Computed values

When Y on the Sn site in rutile tin dioxide (P4_2/mnm) (charge 0, spin 1/2, about Cs symmetry, nucleus: Sn with 6 O at 1.99 to 2.15 Å, 2.15 Å from the atom with the most spin) is calculated with r2SCAN on HSE06 geometries (remark: the isotropic part lacks core polarization), the isotropic ¹¹⁹Sn hyperfine coupling constant A_iso is 121 MHz and the anisotropic ¹¹⁹Sn hyperfine coupling constant b (A∥ = a + 2b) is 4.57 MHz.